| formula | space group | system | theory | computed bandgap [eV] | experiment |
|---|---|---|---|---|---|
| TiO2 | Fd-3m | external pressure of 1.5 GPa | DFT (PBE) | 3.30 | TiO2 (phase not stated) at ambient pressure: band gap = 3.2 eV (pure) |